crystal; symmetry; system; method; remark; result
beta-mercury sulfide; F-43m; +3.6% uniaxial strain along [110], other dimensions held; r²SCAN; -; "E_strained − E_unstrained 8.508 meV per atom; uniaxial tensile stress (negative in compression) 2.931 GPa"
Zn5MgS3Te3; P3m1; +1.5% uniaxial strain along [11-20]; PET-OMAD-S+D3(BJ) (machine-learned potential); -; "E_strained − E_unstrained 1.065 meV per atom; uniaxial tensile stress (negative in compression) 0.984 GPa"
AgSr5; P4/mmm; +2% biaxial strain in the (100) plane, other dimensions held; HSE; doubtful; E_strained − E_unstrained 4.304 meV per atom
C7H8O2Te; P-1; -0.75% uniaxial strain along [010]; rVV10; -; "E_strained − E_unstrained 0.083 meV per atom; uniaxial tensile stress (negative in compression) -0.214 GPa"